DFT results

Q: What does rev-vdW-DF2 give for an ordered monolayer of the sulfonic acid C4H10O3S (R-SO3H → RSO3* + H*, R = butyl, H* on a surface anion) on bare MgO(100) surface (packing density 3.25 molecules/nm², 2 per supercell) (remark: this kind of calculation missed its lab check; such changes were mostly too negative)?
A: The ΔWF upon coating (vacuum-level offset, band bending not included) is 1.28 eV.

Task: estimate the optB88-vdW on rev-vdW-DF2 geometries result for an ordered monolayer of the sulfonic acid C12H26O3S (R-SO3H → RSO3* + ½ H2, R = dodecyl) on bare NiAl(110) surface (packing density 3.46 molecules/nm², 2 per supercell) (remark: this kind of calculation missed its lab check; such changes were mostly too negative; noisy by about 0.05 eV).
Answer: ΔΦ -0.65 eV

Q: What does r2SCAN+rVV10 on rev-vdW-DF2 geometries give for an ordered monolayer of the thiol C6HF5S (R-SH → RS* + ½ H2, R = pentafluorophenyl) on bare Ta(110) (3.72 molecules per nm², 2 per cell) (remark: this kind of calculation missed its lab check; such changes were mostly too negative; a packing with broken molecules is lower, so the layer may not last)?
A: The ΔΦ is -0.52 eV.

Task: estimate the rev-vdW-DF2 result for an ordered monolayer of the thiol C12H23F3S (R-SH → RS* + H*, R = 12,12,12-trifluorododecyl, H* on a surface anion) on bare AlN(10-10) surface (packing density 4.32 molecules/nm², 2 per supercell) (remark: this kind of calculation missed its lab check; such changes were mostly too negative).
Answer: ΔWF upon coating (vacuum-level offset, band bending not included) 1.39 eV